## Al10Ni3Rh2 (P4/mmm, No. 123), +4.5% biaxial strain in the (001) plane, other dimensions held
revPBE results
density of states within about 0.4 eV of the Fermi level: 0.428 states/eV per atom